First-principles data

In3Ga2As2PSb2 in C2 was studied in PET-OMat-S (machine-learned potential), where its formation enthalpy equals -0.18 eV atom⁻¹. Pb2HgSnSe4 in P2/m was studied in DFT-PBEsol, where its formation enthalpy equals -0.39 eV atom⁻¹. Within DFT-HSE06, tetragonal Cs₄TlCl₅ in I4 is found to have a formation enthalpy of -1.89 eV atom⁻¹. Within DFT-PBEsol, cubic LuAlH₆ in Fm3̄m is found to have a formation enthalpy of -0.08 eV atom⁻¹. InGaAlN2P in C2 was studied in mBEEF (remark: doubtful: it includes the strain energy of another functional's geometry), where its formation enthalpy equals -0.40 eV atom⁻¹. Cd5ZnS4TeSe in Pm was studied in vdW-DF, where its formation enthalpy equals -0.76 eV atom⁻¹. BaSrW2O8 in I-4 was studied in DFT (LDA) (remark: doubtful: it includes the strain energy of another functional's geometry), where its formation enthalpy equals -2.97 eV atom⁻¹. Within WC, hexagonal Hf₃Zr₃CoAl₂ in P6̄2m (remark: doubtful: it includes the strain energy of another functional's geometry) is found to have a formation enthalpy of -0.32 eV atom⁻¹. Within optB88-vdW, monoclinic Zr₃TiO₈ in Cm (remark: doubtful: it includes the strain energy of another functional's geometry) is found to have a formation enthalpy of -3.62 eV atom⁻¹. Within DFT (LDA), trigonal Sr₅Sb₄O₁₅ in P3̄m1 (remark: doubtful: it includes the strain energy of another functional's geometry) is found to have a formation enthalpy of -2.45 eV atom⁻¹. Sn4Ge4Se7S5 in P1 was studied in r2SCAN-L (remark: doubtful: it includes the strain energy of another functional's geometry), where its formation enthalpy equals -0.39 eV atom⁻¹. Within DFT-HSE06, Rb2H2Te in C2/c is found to have a formation enthalpy of -0.67 eV atom⁻¹. tetragonal Cu₂SiSe₄ in I4̄2m was studied in PET-OMat-S (machine-learned potential), where its formation enthalpy equals -0.23 eV atom⁻¹. tetragonal Na₂CdSiS₄ in I4̄2m was studied in r2SCAN+D3(BJ) (remark: doubtful: it includes the strain energy of another functional's geometry), where its formation enthalpy equals -1.13 eV atom⁻¹. Within DFT-PBEsol, Cd5HgS5Se in Pm is found to have a formation enthalpy of -0.53 eV atom⁻¹. rhombohedral KNa₂YCl₆ in R3̄ was studied in PET-MAD-S 1.6+D3(BJ) (machine-learned potential), where its formation enthalpy equals -2.41 eV atom⁻¹.